{"compound": "Rb3NaPu2O9", "space_group": "P-3m1", "method": "r2SCAN meta-GGA", "electron mass (in the ab plane) [m_e]": 2.8}
{"compound": "CuAlAt4", "space_group": "I-4", "method": "r²SCAN+rVV10", "electron mass (in the ab plane) [m_e]": 0.21, "electron mass (along c) [m_e]": 0.24}
{"compound": "Y2MnSbO7", "space_group": "Imma", "method": "r²SCAN+U", "electron mass (along a) [m_e]": 1.1, "electron mass (along c) [m_e]": 1.2, "electron mass (along b) [m_e]": 1.4}
{"compound": "ThGeI6", "space_group": "P-31m", "method": "r²SCAN+rVV10", "electron mass (in the ab plane) [m_e]": 1.7, "electron mass (along c) [m_e]": 0.87}
{"compound": "CoSnO3", "space_group": "R3c", "method": "r²SCAN+U", "electron mass (in the ab plane) [m_e]": 0.29, "electron mass (along c) [m_e]": 0.30}
{"compound": "C8H6N4O8", "space_group": "P21/c", "method": "r²SCAN+rVV10", "electron mass (at 4° from a) [m_e]": 7.7, "electron mass (at 4° from the normal to the ab plane) [m_e]": 45}
{"compound": "P2S5", "space_group": "C2/c", "method": "r²SCAN+rVV10", "electron mass (at 11° from [10−1]) [m_e]": 1.4, "electron mass (at 5° from [101]) [m_e]": 1.8, "electron mass (along b) [m_e]": 4.3}
{"compound": "InSb3S6", "space_group": "P21/m", "method": "r²SCAN+rVV10", "electron mass (along b) [m_e]": 0.24, "electron mass (at 16° from [101]) [m_e]": 3.4, "electron mass (at 17° from [10−1]) [m_e]": 16}
{"compound": "Cs3Cu2O4", "space_group": "Cmcm", "method": "r2SCAN meta-GGA", "electron mass (along c) [m_e]": 1.6, "electron mass (along a) [m_e]": 12, "electron mass (along b) [m_e]": 40}
{"compound": "Sr5Bi3N", "space_group": "I4/mcm", "method": "r²SCAN+rVV10", "electron mass (in the ab plane) [m_e]": 0.45, "electron mass (along c) [m_e]": 2.3}
{"compound": "K3Na2AuP2", "space_group": "P63/mmc", "method": "r²SCAN+rVV10", "electron mass (in the ab plane) [m_e]": 0.34, "electron mass (along c) [m_e]": 0.27}
{"compound": "K5InO4", "space_group": "Pmmn", "method": "r2SCAN meta-GGA", "electron mass (along a) [m_e]": 0.42, "electron mass (along b) [m_e]": 0.44, "electron mass (along c) [m_e]": 0.48}
{"compound": "ScMnAsO", "space_group": "P4/nmm", "method": "r2SCAN meta-GGA", "electron mass (in the ab plane) [m_e]": 2.8, "electron mass (along c) [m_e]": 1.9}
{"compound": "Ba2TmCu3O6", "space_group": "P4/mmm", "method": "r2SCAN meta-GGA", "electron mass (in the ab plane) [m_e]": 0.68, "electron mass (along c) [m_e]": 27}
{"compound": "K2MnP2S7", "space_group": "P-1", "method": "r²SCAN+rVV10", "electron mass (at 5° from a) [m_e]": 0.90, "electron mass (at 16° from the normal to the ac plane) [m_e]": 4.7}
{"compound": "C2H6N2O", "space_group": "P212121", "method": "r²SCAN+rVV10", "electron mass (along a) [m_e]": 0.84, "electron mass (along c) [m_e]": 1.1, "electron mass (along b) [m_e]": 2.3}
{"compound": "K2Cr2TiS6", "space_group": "C2/m", "method": "r2SCAN meta-GGA", "electron mass (along a) [m_e]": 2.1, "electron mass (along b) [m_e]": 3.3, "electron mass (normal to the ab plane) [m_e]": 21}
{"compound": "CuV6O15", "space_group": "P1", "method": "r²SCAN+U", "electron mass (along a) [m_e]": 1.8}
{"compound": "C2H6N8O3Pb", "space_group": "P21/c", "method": "r²SCAN+rVV10", "electron mass (at 5° from the normal to the ab plane) [m_e]": 3.2, "electron mass (along b) [m_e]": 3.3, "electron mass (at 5° from a) [m_e]": 12}
{"compound": "ordered Hg0.5Zn0.5S", "space_group": "Pnma", "method": "r²SCAN+rVV10", "electron mass (along a) [m_e]": 0.17, "electron mass (along b) [m_e]": 0.17, "electron mass (along c) [m_e]": 0.29}
{"compound": "Cs2NaInBi2", "space_group": "Ibam", "method": "r²SCAN+rVV10", "electron mass (along c) [m_e]": 0.10, "electron mass (along a) [m_e]": 0.11, "electron mass (along b) [m_e]": 0.17}
{"compound": "Li3TmSc2Se6", "space_group": "C2/m", "method": "r2SCAN meta-GGA", "electron mass (along b) [m_e]": 0.50, "electron mass (at 6° from a) [m_e]": 0.54, "electron mass (at 6° from the normal to the ab plane) [m_e]": 0.79}
{"compound": "CsAtBr4", "space_group": "C2/c", "method": "r²SCAN+rVV10", "electron mass (normal to the bc plane) [m_e]": 1.4, "electron mass (along b) [m_e]": 2.5, "electron mass (along c) [m_e]": 4.7}
{"compound": "C2H6PONSCl2", "space_group": "P-1", "method": "r²SCAN+rVV10", "electron mass (at 8° from b) [m_e]": 1.2, "electron mass (at 24° from the normal to the bc plane) [m_e]": 1.6, "electron mass (at 17° from [101]) [m_e]": 7.9}
{"compound": "NaAg2SbCl8", "space_group": "P-1", "method": "r²SCAN+rVV10", "electron mass (at 12° from [1−10]) [m_e]": 1.2, "electron mass (at 3° from [11−1]) [m_e]": 4.8, "electron mass (at 5° from [111]) [m_e]": 5.2}
{"compound": "C34H28CaN2O8P2", "space_group": "C2", "method": "r²SCAN+rVV10", "electron mass (along b) [m_e]": 2.0, "electron mass (along c) [m_e]": 22}
{"compound": "SrTeO4", "space_group": "P2/c", "method": "r2SCAN meta-GGA", "electron mass (at 6° from c) [m_e]": 0.51, "electron mass (along b) [m_e]": 0.59, "electron mass (at 6° from the normal to the bc plane) [m_e]": 0.65}
{"compound": "TlHgVO5", "space_group": "C2/c", "method": "r2SCAN meta-GGA", "electron mass (along b) [m_e]": 0.68, "electron mass (along c) [m_e]": 0.80, "electron mass (normal to the bc plane) [m_e]": 1.2}
{"compound": "SrMn2S4", "space_group": "Fdd2", "method": "r2SCAN meta-GGA", "electron mass (along c) [m_e]": 0.29, "electron mass (along a) [m_e]": 0.85, "electron mass (along b) [m_e]": 1.1}
{"compound": "C6H6N4O8", "space_group": "P-1", "method": "r²SCAN+rVV10", "electron mass (at 24° from [1−11]) [m_e]": 10, "electron mass (at 7° from [11−1]) [m_e]": 16, "electron mass (at 8° from [1−1−1]) [m_e]": 30}
{"compound": "Li2CuNbS4", "space_group": "Pmn21", "method": "r2SCAN meta-GGA", "electron mass (along c) [m_e]": 1.3, "electron mass (along a) [m_e]": 2.1, "electron mass (along b) [m_e]": 5.1}
{"compound": "Pr3WO6Cl3", "space_group": "P63/m", "method": "r2SCAN meta-GGA", "electron mass (in the ab plane) [m_e]": 25, "electron mass (along c) [m_e]": 1.8}